Relaxed structures from a DFT study of the reaction O-H* + CoCp(CO)2 → O-Co(CO)2* + CpH (first ligand exchange) on hydroxylated α-Al2O3(0001), with 15.3 bridging OH per nm²

They can include metastable forms and reference structures, such as a clean host or a free molecule. Learned potentials proposed many of the starting structures, and made any amorphous part.

A slab (Al49C7CoH26O86), relaxed in r2SCAN+rVV10 with the first 35 atoms held:
169
Lattice="12.5758 0 0 -6.2879 10.891 0 0 0 25" pbc="T T F"
Al 0.001 0 6
Al 8.085 1.556 6
Al 3.594 3.112 6
Al -0.897 4.668 6
Al 7.187 6.224 6
Al 2.696 7.78 6
Al -1.796 9.335 6
O 11.002 0.59 6.137
O 1.299 1.069 6.137
O 3.871 1.453 6.137
O 6.511 2.146 6.137
O 9.383 2.625 6.137
O -0.621 3.009 6.137
O 2.019 3.702 6.137
O 4.892 4.181 6.137
O 7.464 4.565 6.137
O -2.472 5.258 6.137
O 0.401 5.737 6.137
O 2.972 6.121 6.137
O 5.612 6.814 6.137
O -4.091 7.293 6.137
O -1.519 7.677 6.137
O 1.121 8.369 6.137
O 3.994 8.848 6.137
O 6.565 9.233 6.137
O -3.37 9.925 6.137
O -0.498 10.404 6.137
O 2.074 10.789 6.137
Al 5.391 1.038 7.002
Al 0.899 2.594 7.002
Al 8.984 4.149 7.002
Al 4.492 5.705 7.002
Al 0.001 7.261 7.002
Al -4.491 8.817 7.002
Al 3.594 10.373 7.002
Al 2.695 0.519 7.281
Al 10.78 2.075 7.281
Al 6.289 3.631 7.281
Al 1.798 5.186 7.28
Al -2.694 6.743 7.28
Al 5.39 8.298 7.28
Al 0.899 9.855 7.281
O 4.276 0.065 8.28
O 6.789 0.559 8.279
O 9.597 0.932 8.28
O -0.217 1.621 8.281
O 2.297 2.114 8.277
O 5.106 2.488 8.279
O 7.869 3.177 8.281
O 10.382 3.671 8.279
O 0.614 4.045 8.277
O 3.378 4.733 8.278
O 5.891 5.226 8.276
O 8.7 5.6 8.279
O -1.115 6.29 8.28
O 1.398 6.784 8.279
O 4.208 7.157 8.277
O 6.971 7.845 8.279
O -3.091 8.338 8.278
O -0.283 8.712 8.28
O 2.478 9.4 8.282
O 4.991 9.894 8.279
O -4.775 10.268 8.279
Al 3.593 3.11 9.15
Al -0.896 4.667 9.15
Al 7.187 6.222 9.148
Al -1.796 9.335 9.149
Al 8.085 1.554 9.152
Al 2.698 7.777 9.151
Al -6.287 10.89 9.152
Al 5.386 1.04 9.613
Al 0.896 2.592 9.611
Al 8.98 4.15 9.612
Al 4.49 5.704 9.611
Al -0.002 7.262 9.61
Al -4.495 8.819 9.61
Al 3.59 10.373 9.613
O 8.361 0.119 10.469
O 11.184 0.478 10.469
O 1.11 0.962 10.465
O 3.866 1.675 10.464
O 6.695 2.033 10.47
O 9.197 2.521 10.467
O -0.622 3.233 10.464
O 2.203 3.59 10.461
O 4.706 4.072 10.462
O 7.462 4.788 10.464
O -2.29 5.145 10.471
O 0.212 5.631 10.461
O 2.97 6.344 10.456
O 5.8 6.703 10.458
O 8.299 7.188 10.464
O -1.519 7.901 10.467
O 1.301 8.259 10.476
O 3.804 8.743 10.468
O 6.563 9.455 10.464
O -3.188 9.814 10.466
O -0.683 10.301 10.468
Al 2.692 0.518 11.394
Al 10.781 2.074 11.387
Al 6.289 3.629 11.393
Al 1.799 5.182 11.382
Al -2.698 6.742 11.385
Al 5.391 8.295 11.384
Al 0.899 9.853 11.391
Al 12.551 0.02 11.725
Al 8.064 1.579 11.723
Al 3.572 3.128 11.719
Al -0.917 4.687 11.72
Al 7.164 6.242 11.717
Al 2.676 7.792 11.724
Al -1.822 9.359 11.715
O 6.945 0.441 12.618
O 9.604 1.103 12.573
O -0.423 1.543 12.628
O 2.431 2.005 12.591
O 5.111 2.65 12.567
O 7.658 3.096 12.63
O -2.038 3.558 12.618
O 0.621 4.219 12.574
O 3.174 4.649 12.618
O 6.026 5.116 12.588
H 3.927 5.264 12.632
O 8.705 5.769 12.57
O -1.311 6.219 12.624
O 1.547 6.66 12.592
H -0.559 6.837 12.597
O 4.221 7.317 12.552
O 6.762 7.762 12.627
O -2.947 8.224 12.606
O -0.288 8.891 12.592
O 2.274 9.312 12.643
O 5.137 9.776 12.608
O -4.773 10.434 12.572
O -2.225 10.875 12.628
H 4.802 0.615 12.654
H 0.335 2.153 12.651
H 8.403 3.72 12.662
H 7.513 8.379 12.651
H 3.034 9.919 12.66
H 7.361 0.165 13.438
H -1.616 3.257 13.426
H 1.892 6.368 13.444
H -2.554 7.952 13.438
H 5.524 9.483 13.436
H 9.768 1.383 13.473
H 2.741 1.777 13.469
H 5.285 2.892 13.476
H 0.8 4.51 13.47
H 6.337 4.883 13.465
H 8.847 6.045 13.475
H 4.437 7.478 13.469
H -0.198 9.258 13.472
H -4.602 10.693 13.477
H -0.458 6.51 14.719
H 1.557 8.295 14.717
O 4.772 5.817 15.385
O 1.858 2.976 15.621
C 3.647 5.817 15.632
C 0.174 6.765 15.56
C 1.224 7.703 15.562
C 1.889 4.116 15.777
Co 1.98 5.811 16.026
C 0.135 6.158 16.864
C 1.827 7.682 16.871
H -0.545 5.376 17.166
H 2.674 8.278 17.176
C 1.129 6.757 17.686
H 1.339 6.518 18.715

A slab (Al49C7CoH26O86), relaxed in r2SCAN+rVV10 with the first 35 atoms held:
169
Lattice="12.5758 0 0 -6.2879 10.891 0 0 0 25" pbc="T T F"
Al 0.001 0 6
Al 8.085 1.556 6
Al 3.594 3.112 6
Al -0.897 4.668 6
Al 7.187 6.224 6
Al 2.696 7.78 6
Al -1.796 9.335 6
O 11.002 0.59 6.137
O 1.299 1.069 6.137
O 3.871 1.453 6.137
O 6.511 2.146 6.137
O 9.383 2.625 6.137
O -0.621 3.009 6.137
O 2.019 3.702 6.137
O 4.892 4.181 6.137
O 7.464 4.565 6.137
O -2.472 5.258 6.137
O 0.401 5.737 6.137
O 2.972 6.121 6.137
O 5.612 6.814 6.137
O -4.091 7.293 6.137
O -1.519 7.677 6.137
O 1.121 8.369 6.137
O 3.994 8.848 6.137
O 6.565 9.233 6.137
O -3.37 9.925 6.137
O -0.498 10.404 6.137
O 2.074 10.789 6.137
Al 5.391 1.038 7.002
Al 0.899 2.594 7.002
Al 8.984 4.149 7.002
Al 4.492 5.705 7.002
Al 0.001 7.261 7.002
Al -4.491 8.817 7.002
Al 3.594 10.373 7.002
Al 2.695 0.519 7.28
Al 10.78 2.075 7.281
Al 6.289 3.631 7.281
Al 1.797 5.186 7.28
Al -2.694 6.742 7.28
Al 5.39 8.299 7.281
Al 0.899 9.854 7.281
O 4.276 0.066 8.279
O 6.79 0.559 8.279
O 9.598 0.932 8.28
O -0.216 1.62 8.28
O 2.297 2.114 8.277
O 5.107 2.489 8.279
O 7.868 3.177 8.281
O 10.382 3.67 8.278
O 0.615 4.043 8.277
O 3.377 4.733 8.281
O 5.89 5.227 8.278
O 8.699 5.6 8.278
O -1.115 6.29 8.278
O 1.399 6.783 8.278
O 4.208 7.157 8.28
O 6.97 7.844 8.281
O -3.092 8.338 8.278
O -0.284 8.713 8.278
O 2.48 9.402 8.28
O 4.992 9.894 8.279
O -4.775 10.268 8.278
Al 3.594 3.11 9.149
Al 2.694 7.78 9.15
Al -1.795 9.334 9.149
Al 8.087 1.554 9.152
Al -0.897 4.667 9.15
Al 7.189 6.222 9.151
Al -6.286 10.89 9.151
Al 5.388 1.038 9.61
Al 0.894 2.594 9.611
Al 8.982 4.149 9.612
Al 4.488 5.706 9.61
Al -0.002 7.261 9.612
Al -4.493 8.816 9.611
Al 3.591 10.374 9.613
O 8.362 0.118 10.47
O 11.185 0.477 10.47
O 1.112 0.964 10.465
O 3.869 1.677 10.463
O 6.696 2.032 10.469
O 9.197 2.519 10.468
O -0.624 3.23 10.464
O 2.204 3.588 10.467
O 4.706 4.077 10.466
O 7.463 4.787 10.465
O -2.291 5.145 10.467
O 0.21 5.625 10.454
O 2.968 6.345 10.464
O 5.796 6.7 10.468
O 8.298 7.187 10.466
O -1.52 7.9 10.464
O 1.306 8.267 10.462
O 3.807 8.744 10.471
O 6.564 9.455 10.463
O -3.187 9.815 10.463
O -0.685 10.301 10.465
Al 2.694 0.518 11.384
Al 10.782 2.073 11.394
Al 6.291 3.629 11.384
Al 1.793 5.183 11.386
Al -2.694 6.74 11.393
Al 5.394 8.296 11.384
Al 0.896 9.851 11.388
Al 12.553 0.02 11.723
Al 8.066 1.576 11.723
Al 3.573 3.131 11.719
Al -0.921 4.685 11.72
Al 7.166 6.242 11.722
Al 2.676 7.795 11.72
Al -1.824 9.354 11.717
O 1.51 6.678 12.546
O 6.944 0.441 12.616
H 4.82 0.601 12.643
O 9.603 1.098 12.576
O -0.424 1.537 12.629
O 2.451 2.001 12.613
O 5.115 2.653 12.566
O 7.663 3.097 12.63
O -2.043 3.555 12.61
O 0.625 4.213 12.564
O 3.178 4.658 12.621
O 6.043 5.109 12.615
H 3.925 5.282 12.606
O 8.704 5.768 12.575
O -1.32 6.207 12.624
H -0.572 6.829 12.628
O 4.217 7.314 12.564
O 6.763 7.764 12.629
O -2.95 8.224 12.6
H 7.519 8.375 12.649
O -0.283 8.89 12.577
O 2.277 9.312 12.647
O 5.141 9.774 12.611
O -4.768 10.436 12.566
O -2.22 10.877 12.626
H 0.324 2.157 12.663
H 8.418 3.71 12.651
H 3.032 9.927 12.654
H 7.356 0.156 13.434
H 2.857 1.701 13.43
H 6.46 4.816 13.43
H 5.544 9.487 13.435
H 9.777 1.38 13.474
H 5.29 2.914 13.469
H -1.664 3.302 13.456
H 0.792 4.473 13.471
H 8.873 6.043 13.475
H 1.617 6.484 13.479
H 4.421 7.538 13.471
H -2.585 7.986 13.455
H -0.18 9.211 13.473
H -4.601 10.693 13.472
H 3.179 5.555 14.709
H 2.479 8.17 14.824
O -1.518 7.878 15.384
O -0.729 3.857 15.612
C 2.798 6.09 15.571
C -0.6 7.225 15.628
C 2.436 7.451 15.634
C -0.118 4.819 15.785
Co 0.759 6.269 16.042
C 2.486 5.505 16.848
C 1.919 7.709 16.955
H 2.621 4.466 17.105
H 1.542 8.66 17.301
C 1.987 6.517 17.715
H 1.678 6.389 18.74

A slab (Al49C7CoH26O86), relaxed in r2SCAN+rVV10 with the first 35 atoms held:
169
Lattice="12.5758 0 0 -6.2879 10.891 0 0 0 25" pbc="T T F"
Al 0.001 0 6
Al 8.085 1.556 6
Al 3.594 3.112 6
Al -0.897 4.668 6
Al 7.187 6.224 6
Al 2.696 7.78 6
Al -1.796 9.335 6
O 11.002 0.59 6.137
O 1.299 1.069 6.137
O 3.871 1.453 6.137
O 6.511 2.146 6.137
O 9.383 2.625 6.137
O -0.621 3.009 6.137
O 2.019 3.702 6.137
O 4.892 4.181 6.137
O 7.464 4.565 6.137
O -2.472 5.258 6.137
O 0.401 5.737 6.137
O 2.972 6.121 6.137
O 5.612 6.814 6.137
O -4.091 7.293 6.137
O -1.519 7.677 6.137
O 1.121 8.369 6.137
O 3.994 8.848 6.137
O 6.565 9.233 6.137
O -3.37 9.925 6.137
O -0.498 10.404 6.137
O 2.074 10.789 6.137
Al 5.391 1.038 7.002
Al 0.899 2.594 7.002
Al 8.984 4.149 7.002
Al 4.492 5.705 7.002
Al 0.001 7.261 7.002
Al -4.491 8.817 7.002
Al 3.594 10.373 7.002
Al 2.695 0.519 7.28
Al 10.78 2.075 7.281
Al 6.289 3.631 7.281
Al 1.797 5.187 7.28
Al -2.694 6.743 7.281
Al 5.39 8.299 7.281
Al 0.899 9.855 7.281
O 4.275 0.065 8.278
O 6.789 0.559 8.277
O 9.598 0.933 8.279
O -0.217 1.622 8.281
O 2.295 2.116 8.276
O 5.107 2.489 8.278
O 7.87 3.178 8.28
O 10.382 3.671 8.279
O 0.615 4.045 8.279
O 3.377 4.732 8.281
O 5.891 5.226 8.279
O 8.699 5.6 8.28
O -1.114 6.289 8.28
O 1.399 6.782 8.278
O 4.208 7.156 8.279
O 6.97 7.844 8.28
O -3.093 8.338 8.278
O -0.284 8.712 8.279
O 2.479 9.401 8.28
O 4.992 9.894 8.278
O -4.775 10.268 8.279
Al 3.594 3.108 9.149
Al 2.696 7.778 9.15
Al 0.001 -0.001 9.152
Al 8.085 1.554 9.151
Al -0.896 4.667 9.15
Al 7.188 6.222 9.151
Al -1.796 9.335 9.15
Al 5.387 1.041 9.612
Al 0.896 2.594 9.611
Al 8.981 4.15 9.611
Al 4.49 5.704 9.611
Al -0.003 7.263 9.61
Al -4.494 8.818 9.611
Al 3.591 10.374 9.611
O 3.858 1.673 10.45
O 8.361 0.12 10.464
O 11.186 0.478 10.468
O 1.111 0.965 10.466
O 6.702 2.035 10.464
O 9.199 2.522 10.469
O -0.621 3.234 10.464
O 2.201 3.592 10.469
O 4.705 4.073 10.468
O 7.463 4.787 10.467
O -2.289 5.145 10.47
O 0.214 5.633 10.466
O 2.972 6.344 10.465
O 5.796 6.702 10.466
O 8.299 7.187 10.466
O -1.522 7.899 10.462
O 1.305 8.257 10.466
O 3.807 8.744 10.466
O 6.563 9.456 10.464
O -3.188 9.811 10.468
O -0.686 10.301 10.465
Al 2.694 0.516 11.388
Al 10.784 2.074 11.385
Al 6.291 3.631 11.391
Al 1.796 5.186 11.385
Al -2.693 6.74 11.388
Al 5.391 8.298 11.387
Al 0.896 9.853 11.385
Al 12.556 0.02 11.724
Al 8.067 1.575 11.721
Al 3.571 3.128 11.718
Al -0.92 4.689 11.721
Al 7.166 6.246 11.721
Al 2.672 7.803 11.72
Al -1.819 9.351 11.721
O 5.121 2.652 12.522
O 6.939 0.451 12.615
H 4.833 0.585 12.62
O 9.608 1.097 12.566
O -0.423 1.543 12.628
O 2.452 2.003 12.609
O 7.668 3.097 12.64
O -2.041 3.555 12.614
O 0.622 4.215 12.572
O 3.18 4.658 12.629
O 6.029 5.12 12.595
H 3.931 5.277 12.613
O 8.704 5.766 12.572
O -1.32 6.209 12.629
O 1.549 6.668 12.609
H -0.57 6.829 12.649
O 4.211 7.326 12.572
O 6.764 7.766 12.629
O -2.942 8.22 12.612
O -0.276 8.884 12.565
O 2.272 9.325 12.625
O 5.143 9.778 12.612
H 3.026 9.939 12.644
O -4.769 10.441 12.573
O -2.217 10.874 12.625
H 0.335 2.152 12.655
H 8.42 3.715 12.652
H 7.514 8.384 12.653
H 7.334 0.127 13.429
H 2.844 1.72 13.439
H -1.632 3.26 13.431
H 6.373 4.853 13.449
H 1.949 6.39 13.436
H -2.541 7.94 13.438
H 5.547 9.498 13.437
H 9.787 1.341 13.473
H 5.315 2.576 13.455
H 0.772 4.501 13.473
H 8.865 6.046 13.473
H 4.374 7.609 13.471
H -0.118 9.14 13.475
H -4.618 10.706 13.482
H 4.26 4.205 14.67
H 6.794 3.251 14.866
O -0.213 10.214 15.414
O 2.16 0.518 15.604
C 4.734 3.79 15.551
C 5.523 0.305 15.658
C 6.051 3.296 15.655
C 3.179 1.025 15.792
Co 4.705 1.753 16.063
C 4.094 3.564 16.817
C 6.228 2.785 16.993
H 3.067 3.806 17.045
H 7.13 2.324 17.366
C 5.032 2.985 17.72
H 4.85 2.712 18.746

A slab (Al49C7CoH26O86), relaxed in r2SCAN+rVV10 with the first 35 atoms held:
169
Lattice="12.5758 0 0 -6.2879 10.891 0 0 0 25" pbc="T T F"
Al 0.001 0 6
Al 8.085 1.556 6
Al 3.594 3.112 6
Al -0.897 4.668 6
Al 7.187 6.224 6
Al 2.696 7.78 6
Al -1.796 9.335 6
O 11.002 0.59 6.137
O 1.299 1.069 6.137
O 3.871 1.453 6.137
O 6.511 2.146 6.137
O 9.383 2.625 6.137
O -0.621 3.009 6.137
O 2.019 3.702 6.137
O 4.892 4.181 6.137
O 7.464 4.565 6.137
O -2.472 5.258 6.137
O 0.401 5.737 6.137
O 2.972 6.121 6.137
O 5.612 6.814 6.137
O -4.091 7.293 6.137
O -1.519 7.677 6.137
O 1.121 8.369 6.137
O 3.994 8.848 6.137
O 6.565 9.233 6.137
O -3.37 9.925 6.137
O -0.498 10.404 6.137
O 2.074 10.788 6.137
Al 5.39 1.038 7.002
Al 0.899 2.594 7.002
Al 8.984 4.149 7.002
Al 4.492 5.705 7.002
Al 0.001 7.261 7.002
Al -4.49 8.817 7.002
Al 3.594 10.373 7.002
Al 2.695 0.519 7.28
Al 10.78 2.075 7.281
Al 6.289 3.632 7.28
Al 1.797 5.187 7.28
Al -2.694 6.742 7.281
Al 5.39 8.298 7.281
Al 0.899 9.854 7.281
O 4.276 0.065 8.281
O 6.789 0.56 8.28
O 9.598 0.933 8.279
O -0.216 1.621 8.28
O 2.297 2.115 8.276
O 5.107 2.488 8.278
O 7.867 3.177 8.282
O 10.38 3.671 8.278
O 0.614 4.045 8.278
O 3.377 4.734 8.276
O 5.891 5.227 8.276
O 8.699 5.6 8.28
O -1.115 6.289 8.282
O 1.398 6.783 8.278
O 4.208 7.157 8.279
O 6.971 7.845 8.281
O -3.092 8.339 8.279
O -0.283 8.713 8.28
O 2.479 9.401 8.282
O 4.992 9.894 8.279
O -4.774 10.268 8.28
Al 3.594 3.113 9.144
Al 8.087 1.555 9.151
Al -0.898 4.666 9.153
Al 7.187 6.222 9.151
Al 2.695 7.777 9.154
Al -1.794 9.334 9.151
Al -6.286 10.889 9.151
Al 5.387 1.039 9.61
Al 0.895 2.595 9.61
Al 8.98 4.151 9.612
Al 4.489 5.709 9.61
Al -0.001 7.261 9.612
Al -4.493 8.817 9.612
Al 3.592 10.371 9.612
O 8.36 0.122 10.464
O 11.186 0.477 10.467
O 1.112 0.965 10.465
O 3.868 1.675 10.46
O 6.691 2.033 10.477
O 9.196 2.52 10.468
O -0.626 3.231 10.46
O 2.204 3.591 10.459
O 4.705 4.078 10.457
O 7.463 4.787 10.466
O -2.289 5.144 10.471
O 0.212 5.63 10.467
O 2.967 6.344 10.46
O 5.8 6.702 10.464
O 8.302 7.188 10.467
O -1.52 7.902 10.465
O 1.305 8.257 10.469
O 3.807 8.742 10.468
O 6.565 9.456 10.465
O -3.186 9.814 10.473
O -0.684 10.302 10.47
Al 2.693 0.52 11.385
Al 10.783 2.073 11.385
Al 6.284 3.631 11.391
Al 1.795 5.186 11.387
Al -2.691 6.741 11.387
Al 5.391 8.295 11.39
Al 0.902 9.852 11.384
Al 12.553 0.017 11.723
Al 8.066 1.576 11.721
Al 3.568 3.134 11.706
Al -0.918 4.686 11.728
Al 7.167 6.245 11.721
Al 2.675 7.797 11.73
Al -1.817 9.357 11.724
O 6.947 0.446 12.625
H 4.829 0.616 12.61
O 9.607 1.099 12.566
O -0.421 1.539 12.627
O 2.446 2.003 12.604
H 0.332 2.154 12.644
O 5.102 2.672 12.57
O 7.67 3.1 12.633
O -2.041 3.552 12.614
H 8.423 3.717 12.645
O 0.627 4.207 12.553
O 3.171 4.655 12.619
O 6.038 5.114 12.603
H 3.921 5.274 12.629
O 8.707 5.769 12.572
O -1.32 6.21 12.628
O 1.543 6.668 12.606
H -0.559 6.815 12.649
O 4.22 7.318 12.555
O 6.764 7.764 12.629
O -2.937 8.225 12.618
O -0.274 8.883 12.568
O 2.273 9.322 12.628
O 5.138 9.779 12.606
H 3.034 9.927 12.649
O -4.766 10.438 12.573
O -2.209 10.887 12.63
H 7.514 8.382 12.657
H 7.373 0.127 13.425
H 2.853 1.734 13.432
H -1.638 3.265 13.437
H 6.408 4.831 13.443
H 1.902 6.379 13.448
H -2.525 7.927 13.432
H 5.503 9.484 13.443
H 9.791 1.344 13.472
H 5.15 3.007 13.471
H 0.832 4.343 13.478
H 8.866 6.045 13.474
H 4.427 7.451 13.48
H -0.094 9.128 13.475
H -4.622 10.726 13.474
H 6.923 2.415 14.644
H 4.821 0.752 14.818
O 1.765 3.562 15.431
C 6.305 2.252 15.521
O 4.85 6.152 15.458
C 5.201 1.384 15.61
C 2.895 3.457 15.63
C 4.759 5.021 15.653
Co 4.57 3.349 15.98
C 6.416 2.935 16.782
C 4.637 1.52 16.93
H 7.152 3.689 17.019
H 3.766 0.997 17.294
C 5.413 2.449 17.666
H 5.248 2.761 18.684

A slab (Al49C2CoH20O86), relaxed in r2SCAN+rVV10 with the first 35 atoms held:
158
Lattice="12.5758 0 0 -6.2879 10.891 0 0 0 25" pbc="T T F"
Al 0.001 0 6
Al 8.085 1.556 6
Al 3.594 3.112 6
Al -0.897 4.668 6
Al 7.187 6.224 6
Al 2.696 7.78 6
Al -1.796 9.335 6
O 11.002 0.59 6.137
O 1.299 1.069 6.137
O 3.871 1.453 6.137
O 6.511 2.146 6.137
O 9.383 2.625 6.137
O -0.621 3.009 6.137
O 2.019 3.702 6.137
O 4.892 4.181 6.137
O 7.464 4.565 6.137
O -2.472 5.258 6.137
O 0.401 5.737 6.137
O 2.972 6.121 6.137
O 5.612 6.814 6.137
O -4.091 7.293 6.137
O -1.519 7.677 6.137
O 1.121 8.369 6.137
O 3.994 8.848 6.137
O 6.565 9.233 6.137
O -3.37 9.925 6.137
O -0.498 10.404 6.137
O 2.074 10.789 6.137
Al 5.391 1.038 7.002
Al 0.899 2.594 7.002
Al 8.984 4.149 7.002
Al 4.492 5.705 7.002
Al 0.001 7.261 7.002
Al -4.491 8.817 7.002
Al 3.594 10.373 7.002
Al 2.695 0.518 7.282
Al 10.779 2.074 7.281
Al 6.29 3.63 7.28
Al 1.797 5.188 7.279
Al -2.695 6.743 7.279
Al 5.39 8.299 7.281
Al 0.9 9.854 7.281
O 4.275 0.067 8.283
O 6.788 0.559 8.279
O 9.598 0.932 8.279
O -0.214 1.62 8.281
O 2.297 2.118 8.283
O 5.107 2.49 8.282
O 7.867 3.176 8.281
O 10.38 3.669 8.275
O 0.617 4.043 8.28
O 3.379 4.729 8.28
O 5.89 5.224 8.281
O 8.698 5.599 8.278
O -1.118 6.289 8.274
O 1.4 6.784 8.275
O 4.21 7.156 8.274
O 6.971 7.845 8.28
O -3.093 8.34 8.277
O -0.285 8.713 8.278
O 2.478 9.4 8.28
O 4.993 9.894 8.277
O -4.774 10.27 8.279
Al 3.597 3.111 9.148
Al -0.903 4.667 9.143
Al 8.087 1.552 9.153
Al 7.19 6.224 9.151
Al 2.699 7.78 9.158
Al -1.797 9.333 9.154
Al -6.288 10.888 9.152
Al 5.389 1.033 9.613
Al 0.894 2.593 9.613
Al 8.977 4.147 9.612
Al 4.496 5.709 9.602
Al -0.006 7.269 9.605
Al -4.492 8.817 9.612
Al 3.59 10.369 9.616
O 0.198 5.63 10.44
O 2.979 6.337 10.443
O 8.358 0.118 10.465
O 11.187 0.477 10.467
O 1.117 0.968 10.471
O 3.865 1.677 10.466
O 6.692 2.032 10.469
O 9.194 2.517 10.467
O -0.626 3.228 10.458
O 2.206 3.599 10.486
O 4.696 4.08 10.484
O 7.459 4.787 10.465
O -2.292 5.141 10.464
O 5.8 6.703 10.463
O 8.302 7.186 10.465
O -1.523 7.898 10.46
O 1.305 8.25 10.466
O 3.804 8.74 10.467
O 6.566 9.459 10.462
O -3.186 9.811 10.47
O -0.683 10.295 10.469
Al 1.765 5.216 11.336
Al 2.697 0.51 11.393
Al 10.777 2.068 11.39
Al 6.296 3.626 11.388
Al -2.687 6.736 11.39
Al 5.39 8.304 11.384
Al 0.905 9.843 11.393
Al 12.556 0.024 11.726
Al 8.061 1.57 11.727
Al 3.569 3.109 11.718
Al -0.923 4.674 11.713
Al 7.169 6.25 11.721
Al 2.656 7.768 11.749
Al -1.812 9.347 11.728
H 4.091 5.224 12.54
O 6.932 0.439 12.609
H 4.834 0.583 12.648
O 9.601 1.096 12.567
O -0.427 1.543 12.628
O 2.456 2.008 12.63
O 5.111 2.664 12.567
O 7.655 3.097 12.627
O -2.049 3.552 12.605
O 0.629 4.193 12.555
O 3.257 4.709 12.647
O 6.023 5.121 12.599
O 8.705 5.764 12.568
O -1.306 6.197 12.618
O 1.614 6.579 12.606
H -0.541 6.8 12.643
O 4.237 7.331 12.559
O 6.769 7.769 12.623
O -2.936 8.214 12.612
H 7.524 8.381 12.65
O -0.27 8.866 12.565
O 2.267 9.305 12.633
O 5.141 9.784 12.607
O -4.766 10.44 12.571
O -2.217 10.873 12.626
H 0.315 2.17 12.665
H 8.409 3.71 12.657
H 3.028 9.909 12.658
H 7.304 0.156 13.448
H -1.668 3.277 13.442
H 0.71 4.551 13.449
H -2.548 7.936 13.445
H 5.52 9.5 13.442
H 9.777 1.331 13.477
H 2.851 1.709 13.453
H 5.311 2.837 13.486
H 6.371 4.852 13.452
H 8.87 6.015 13.477
H 4.391 7.57 13.474
H -0.085 9.066 13.482
H -4.601 10.682 13.482
Co 2.452 5.8 14.062
C 1.619 6.862 15.097
C 3.249 4.946 15.32
O 1.021 7.601 15.741
O 3.798 4.337 16.128

A slab (Al49C2CoH20O86, net moment 2 μB), relaxed in r2SCAN+rVV10 with the first 35 atoms held:
158
Lattice="12.5758 0 0 -6.2879 10.891 0 0 0 25" pbc="T T F"
Al 0.001 0 6
Al 8.085 1.556 6
Al 3.594 3.112 6
Al -0.897 4.668 6
Al 7.187 6.224 6
Al 2.696 7.78 6
Al -1.796 9.335 6
O 11.002 0.59 6.137
O 1.299 1.069 6.137
O 3.871 1.453 6.137
O 6.511 2.146 6.137
O 9.383 2.625 6.137
O -0.621 3.009 6.137
O 2.019 3.702 6.137
O 4.892 4.181 6.137
O 7.464 4.565 6.137
O -2.472 5.258 6.137
O 0.401 5.737 6.137
O 2.972 6.121 6.137
O 5.612 6.814 6.137
O -4.091 7.293 6.137
O -1.519 7.677 6.137
O 1.121 8.369 6.137
O 3.994 8.848 6.137
O 6.565 9.233 6.137
O -3.37 9.925 6.137
O -0.498 10.404 6.137
O 2.074 10.789 6.137
Al 5.391 1.038 7.002
Al 0.899 2.594 7.002
Al 8.984 4.149 7.002
Al 4.492 5.705 7.002
Al 0.001 7.261 7.002
Al -4.491 8.817 7.002
Al 3.594 10.373 7.002
Al 2.696 0.519 7.281
Al 10.78 2.075 7.282
Al 6.289 3.63 7.28
Al 1.796 5.187 7.281
Al -2.693 6.742 7.28
Al 5.39 8.299 7.28
Al 0.898 9.854 7.281
O 4.273 0.065 8.279
O 6.788 0.558 8.276
O 9.598 0.933 8.279
O -0.216 1.621 8.281
O 2.297 2.117 8.28
O 5.104 2.488 8.277
O 7.868 3.178 8.281
O 10.382 3.67 8.278
O 0.616 4.043 8.278
O 3.377 4.734 8.28
O 5.89 5.228 8.28
O 8.699 5.6 8.278
O -1.115 6.289 8.277
O 1.402 6.782 8.277
O 4.209 7.159 8.279
O 6.968 7.843 8.284
O -3.095 8.337 8.277
O -0.286 8.712 8.275
O 2.483 9.401 8.282
O 4.992 9.893 8.281
O -4.775 10.267 8.278
Al 0.002 0.001 9.149
Al 3.593 3.112 9.148
Al 8.085 1.554 9.151
Al -0.896 4.668 9.151
Al 7.191 6.22 9.15
Al 2.697 7.778 9.153
Al -1.796 9.332 9.151
Al 5.385 1.037 9.608
Al 0.899 2.599 9.616
Al 8.982 4.149 9.613
Al 4.487 5.703 9.606
Al -0.005 7.26 9.611
Al -4.492 8.814 9.61
Al 3.589 10.373 9.615
O 1.3 8.27 10.446
O 8.357 0.124 10.46
O 11.185 0.476 10.473
O 1.112 0.963 10.466
O 3.861 1.671 10.458
O 6.694 2.033 10.46
O 9.196 2.52 10.468
O -0.621 3.229 10.467
O 2.201 3.598 10.48
O 4.705 4.068 10.458
O 7.456 4.79 10.463
O -2.289 5.142 10.467
O 0.212 5.628 10.454
O 2.989 6.353 10.467
O 5.779 6.701 10.483
O 8.295 7.183 10.467
O -1.525 7.898 10.46
O 3.809 8.744 10.489
O 6.564 9.456 10.462
O -3.19 9.807 10.467
O -0.692 10.299 10.461
Al 2.694 0.506 11.388
Al 10.779 2.075 11.394
Al 6.287 3.621 11.381
Al 1.795 5.219 11.412
Al -2.686 6.733 11.393
Al 5.396 8.3 11.369
Al 0.887 9.862 11.38
Al 12.555 0.028 11.719
Al 8.061 1.579 11.724
Al 3.561 3.104 11.711
Al -0.907 4.68 11.718
Al 7.166 6.239 11.722
Al 2.615 7.789 11.725
Al -1.82 9.345 11.725
H 4.113 5.133 12.531
O 6.922 0.454 12.599
H 4.822 0.586 12.644
O 9.6 1.093 12.567
O -0.426 1.539 12.631
O 2.443 1.991 12.612
O 5.111 2.647 12.552
O 7.652 3.103 12.622
O -2.043 3.554 12.607
O 0.633 4.213 12.592
O 3.258 4.666 12.609
O 6.005 5.12 12.587
O 8.702 5.761 12.57
O -1.306 6.202 12.622
O 1.594 6.619 12.62
H -0.532 6.795 12.648
O 6.752 7.759 12.617
O -2.944 8.212 12.61
H 7.508 8.372 12.641
O -0.275 8.88 12.559
O 2.255 9.341 12.608
O 5.165 9.767 12.635
H 2.992 9.975 12.62
O -4.773 10.428 12.568
O -2.224 10.869 12.623
H 0.32 2.161 12.677
H 8.4 3.723 12.653
O 4.143 7.39 12.742
H 7.28 0.168 13.443
H 2.828 1.715 13.447
H -1.66 3.282 13.444
H 0.722 4.64 13.448
H -2.554 7.934 13.442
H 4.282 8.08 13.398
H 5.658 9.497 13.416
H 9.773 1.331 13.478
H 5.3 2.835 13.471
H 6.319 4.867 13.458
H 8.869 6.001 13.481
H -0.095 9.086 13.475
H -4.597 10.688 13.472
Co 2.761 6.35 14.114
C 2.118 7.776 15.095
C 3.715 5.438 15.345
O 1.428 8.488 15.669
O 4.363 4.873 16.105
